Q: What does BSE on r2SCAN give for YWN3 [C2/c]?
A: The N K-edge XLD is 3.49 Mb and the energy of the first N K-edge peak below the conduction band minimum (BSE) is 0.8 eV.

Q: What does r2SCAN meta-GGA give for Na2 O7 W2 [P-1]?
A: The electronic part of the relative permittivity at the r²SCAN level is 3.49.

Q: What does r2SCAN meta-GGA give for Ag1 Cu1 Hg1 Si1 Te4 [I-4]?
A: The cell volume per atom is 29.7 Å³ per atom.

Q: What does r2SCAN+rVV10 give for MgHgSe2 [Pmn21]?
A: The ΔE_f is -0.83 eV/atom.